Simulation summary

r2SCAN on HSE06 geometries predicts that a carbon-vacancy complex in Si (charge +1, spin 1/2, about C3v symmetry, nucleus: Si with 4 Si at 2.35 to 2.36 Å, 5.55 Å from the atom with the most spin, mean of 3 alike) (remark: sensitive to the k-mesh; the isotropic part lacks core polarization) has a ²⁹Si isotropic hyperfine coupling constant of -7.06 MHz and a ²⁹Si dipolar hyperfine coupling T (A∥ = a_iso + 2T) of -1.86 MHz.